formula; symmetry; theory; shear modulus G [GPa]; modulus of elasticity [GPa]
Sc₃Hf₂B₄N₃; P6₃mc, No. 186; GGA-PBEsol; 198; 463
yttrium niobium carbide (Y₆Nb₂₁C₂₆); Fm3̄m, No. 225; r²SCAN; 173; 422
Hf2NiGe2PS; P4/nmm; r²SCAN; 94; 232
RbZr₁₀O₄N₈; P2₁/m, No. 11; r²SCAN; 58; 153
Nb3WIr2Pt6; Amm2; r²SCAN; 123; 323
Cd2TeS; R3m; r2SCAN+rVV10; 14; 39
CsAlAs₂S₅; P1, No. 1; r²SCAN; 8; 21
ScCoGa; Pnma; GGA-PBEsol; 42; 114